At the HSE06 ΔSCF on r²SCAN+rVV10 geometries level, a surface Al atom (bonded to H and 3 O; 0.6 Å above the adsorbate-free surface's top heavy atom) beside reacted SiH3(NEt2) (split into C4H12NSi (on Al and O) and H (on Al)) on bare α-Al2O3 (0001) substrate (0.73 nm⁻² coverage) (remark: its lab check passed, but had no case like this; other products may be lower) shows a ΔBE(Al 2p3/2) vs. the substrate peak of -0.46 eV.
At the PBEsol ΔSCF on r²SCAN+rVV10 geometries level, a surface Al atom (bonded to 6 Ru and 3 Al, and to C and Co of the adsorbate; 0.1 Å below the adsorbate-free surface's top heavy atom) beside intact adsorbed dicobalt hexacarbonyl tert-butylacetylene on pristine RuAl(110) (1.00 nm⁻² coverage) (remark: its lab check passed, but had no case like this; at best metastable, as a reacted form is lower) shows a ΔBE(Al 2p3/2) vs. the substrate peak of 0.40 eV.